DFT results

Within transition-state theory on r2SCAN+rVV10, bis(cyclopentadienyl)cobalt adsorbed on a full inhibitor layer of bis(dimethylamino)dimethylsilane (bound by SiMe2(NMe2)2 → SiC6H17N2* + ½ H2; 1.9 per nm²), less one molecule per cell, on clean Ru(0001) (1.57 nm² cell, gas at 10 Pa) (remark: not checked against measurements; with estimated vibrations) is found to have a log10 θeq of the intact molecule at 250 °C, neglecting reactions of -0.1.
Within transition-state theory on ωB97M-V//r2SCAN+rVV10, the reaction C3H3N2* + H* → imidazole at a full inhibitor layer of imidazole (bound by imidazole + OH* → C3H3N2* + H2O; 3.3 per nm²) on amorphous HfO2 surface with an OH density of 6.7 nm⁻² (1.19 nm² cell) (remark: r2SCAN+rVV10 missed its lab check on layers' densities and losses; one patch of a glass that a learned potential made; other bonds change too; the loss may only thin the layer) is found to have a log10(net TOF / s⁻¹) at 150 °C, without competing reactions of -6.0, a log10(net TOF / s⁻¹) at 250 °C, without competing reactions of -1.4, a log10(net TOF / s⁻¹) at 350 °C, without competing reactions of 1.7 and a log10(net TOF / s⁻¹) at 450 °C, without competing reactions of 3.9.